DFT results

formula; space group; case; measured; method; remark; result
cotunnite-type tin(II) chloride; Pnma; (100)-plane biaxial strain: +4.5%, cell clamped out of plane; -; GLLB-SC; -; directionally averaged hole effective mass (harmonic mean) 1.400 m₀
ScGe₂SbTe₅; P3m1; -2.4% equibiaxial strain in (0001); -; DFT-HSE06; -; computed band gap Eg 0.6 eV
CdMnS₂; R3m; -; Mn0.5Cd0.5S (alloy): optical gap = 2.24 eV (powder, direct-gap plot, (αhν)^2, diffuse reflectance Tauc plot); PW91; not the ground state; computed band gap Eg 0.4 eV
GaAlNP; P3m1; -; -; PET-OMAD-S (machine-learned potential); -; formation enthalpy -0.5 eV atom⁻¹